Simulation summary

Within r²SCAN+rVV10//rev-vdW-DF2, the elementary step SiClF* + * → SiCl* + F* on tetragonal MoSi2(112) with Si termination (remark: the same calculation in rev-vdW-DF2 missed its lab check; the saddle has no imaginary mode on a rigid slab; the surface itself rearranges) is found to have an activation energy from the adsorbed reactant of 0.73 eV.
Within r²SCAN, an O atom (bonded to 3 Ga; 3.97 Å from the defect) at interstitial H (charge -1; as a hydroxyl; nearest metals Ga at 2.4 Å, In at 2.4 Å, Zn at 2.4 Å, In at 2.7 Å and Ga at 3.4 Å) in a-InGaZnO4 (cooling rate 3 K/ps) (remark: not checked against measurements; a learned potential made the glass; metals trap two of the electrons, and in HSE06 such forms are almost never as stable as charge +1; includes a lasting rearrangement of the glass; without the cell's charged background, about 0.2 eV higher per unit of positive charge; with the core hole its sign may differ) is found to have an initial-state contribution to the O 1s binding energy shift from the average over O atoms in the defect-free film of -0.11 eV and a change in the atom's initial-state O 1s binding energy on introducing the defect of -0.31 eV.
Within r²SCAN-D4/SMD//B3LYP-D4 with 12 explicit outer waters, H⁺ release from aqueous [Mo(OH)2(H2O)4]⁺ to form dissolved [Mo(OH)3(H2O)3] (remark: the same calculation in ωB97M-V/SMD missed its lab check; the method's mean absolute error on like measurements is 2.6 log units) is found to have an acidity constant pK_a at 25 °C of 7.4.
Within RPBE//rev-vdW-DF2, CH3CHCH* → CH3CCH* + H* on Ni(111) is found to have an activation energy from the adsorbed reactant of 0.40 eV.
Within rev-vdW-DF2//r²SCAN+rVV10, the reaction HfBr* + F* + HBr(g) → HfBr2* + HF(g) at a top Hf atom (originally bonded to 5 F and 1 O) on amorphous HfO2 (6.7 F nm⁻²) (1.19 nm² cell) (remark: not checked against measurements; a state may be metastable; one patch of a glass that a learned potential made; the surface is metastable, as it has a lower form) is found to have a ΔE_rxn for the ligand-uptake step of 0.33 eV.
An ordered monolayer of the carboxylic acid C9H18O2 (R-COOH → RCOO* + H*, R = octyl, H* on a surface anion) on bare α-Al2O3(0001) (5.11 molecules per nm², 1 per cell) was studied in r²SCAN+rVV10 on rev-vdW-DF2 geometries (remark: this kind of calculation missed its lab check; such changes were mostly too negative), where its ΔΦ (vacuum level shift, no band bending) equals -0.38 eV.
the gas-phase reaction Ir(MeCp)(CO)2 → Ir(CO)2 + MeCp was studied in a collision-limit estimate on ωB97M-V//PBE0-D3(BJ) (remark: not checked against measurements; spin-orbit coupling is treated only roughly), where its log10 of an upper bound on the high-pressure rate constant in s⁻¹ at 200 °C equals -22.3, its log10 of an upper bound on the high-pressure rate constant in s⁻¹ at 300 °C equals -15.1 and its log10 of an upper bound on the high-pressure rate constant in s⁻¹ at 400 °C equals -10.0.
dissociation of adsorbed Si2H6 into adsorbed SiH3SiH2 and an adsorbed H atom on Si-terminated IrSi(011) (axes b < a < c) was studied in optB88-vdW//rev-vdW-DF2 (remark: the same calculation in rev-vdW-DF2 missed its lab check; it probably has a faster way to split), where its activation energy from the adsorbed reactant equals 0.30 eV and its energy of the activated complex relative to the reactant in the gas phase equals -0.16 eV.
Within PBE0-D3(BJ)//ωB97X-D3(BJ), the reactant complex (RC) for AlF3 + HN(CH3)2 → Al(N(CH3)2)F2 + HF (protolysis, gas phase) (singlet) (remark: not checked against measurements) is found to have an enthalpy minus the summed enthalpies of the isolated reactants, all at 298 K of -187.6 kJ/mol.
gaseous InH2(iPr)⁺ (doublet, cation of: dihydrido(isopropyl)indium) was studied in ωB97X-D3(BJ), where its center-to-ligand In-H separation equals 1.674 Å, its center-to-ligand In-C separation equals 2.461 Å, its minimum bond angle θ(C–In–H) equals 100 °, its largest carbon–indium–hydrogen bond angle equals 101 ° and its bond angle ∠(H–In–H) equals 159 °.
Within transition-state theory on optB88-vdW//r²SCAN+rVV10, the reaction N-H* + LaCp3 → N-La(C5H5)2* + CpH (LaCp3 = tris(cyclopentadienyl)lanthanum) on amorphous Si3N4 with surface densities of 4.3 NH2 and 4.3 NH per nm² (1.16 nm² cell, gas at 10 Pa) (remark: not checked against measurements; its edge-sharing tetrahedra may be unusually reactive; one patch of a glass that a learned potential made; the slab has a lower form) is found to have an Arrhenius activation energy for desorption of the gaseous product at 250 °C of 0.54 eV and a common logarithm of k_des in s⁻¹ for the volatile product at 250 °C of 11.4.
Within RPBE//r²SCAN+rVV10, the reaction Hf-O-H* + Ti(OMe)4 → Hf-O-Ti(OMe)3* + MeOH (next cycle's ligand exchange; following O-H* + HfCl4 → O-HfCl3* + HCl and then O-HfCl3* + H2O → O-HfCl2(OH)* + HCl and then O-HfCl2(OH)* + H2O → O-HfCl(OH)2* + HCl and then O-HfCl(OH)2* + H2O → O-Hf(OH)3* + HCl; the grafted Hf is bonded to one O and one OH of the surface) on hydroxylated α-cristobalite SiO2(101) with 4.9 single silanols per nm² (1.63 nm² cell) (remark: r2SCAN+rVV10 missed its lab check on barriers) is found to have an activation energy from the adsorbed state of 0.84 eV, a transition state energy with respect to the isolated reactants of 0.35 eV, a reverse barrier from the adsorbed products of 0.71 eV and an Ea,overall incl. desorption (largest energy increase from any state to a later one) of 0.84 eV.
The C vacancy complexed with the C vacancy in 4H-SiC (P6_3mc) (4H polytype, charge -1, spin 1/2, on the quasi-cubic site of C and the quasi-cubic site of C, about C1 symmetry, nucleus: Si with 3 C at 1.87 to 1.93 Å, 3.12 Å from the atom with the most spin) was studied in HSE06, where its N↑ − N↓ in the atom's Voronoi cell equals 0.110 electrons, its net s-electron spin within the atom's projector augmented-wave sphere equals 0.012 electrons, its p contribution to the site's PAW-sphere spin magnetisation equals 0.026 electrons and its d-orbital spin population in the atom's PAW sphere equals 0.009 electrons.
Within ωB97M-V//ωB97X-D3(BJ), the pre-reactive complex for the protonolysis reaction SiH2Cl2 + HN(CH3)2 → SiHCl2N(CH3)2 + H2 in the gas phase (singlet) (remark: not checked against measurements) is found to have an enthalpy minus the summed enthalpies of the isolated reactants, all at 298 K of -37.6 kJ/mol.
An O atom (bonded to 4 Al at 1.82 to 2.12 Å; 3.9 Å into the amorphous Al2O3 from the interface) in a stack of a-ZrO2 on a-Al2O3 was studied in PBEsol ΔSCF on HSE06 geometries (remark: atoms' shifts narrowly missed their lab check; one small model of the interface; includes this model's interface dipole), where its O 1s BE shift (reference: mean peak position inside the amorphous ZrO2 film) equals 1.44 eV, its initial-state component of the oxygen 1s chemical shift from the mean peak position inside the amorphous ZrO2 equals 0.36 eV and its total minus initial-state O 1s core-level shift (both relative to the mean line inside the amorphous ZrO2) equals 1.08 eV.
HCO(a) → CO(a) + H(a) on CoSi2(110)-Co/Si was studied in optB88-vdW//rev-vdW-DF2 (remark: the same calculation in rev-vdW-DF2 missed its lab check; the saddle is mainly another motion than the bond's breaking), where its activation energy from the adsorbed reactant equals 0.79 eV.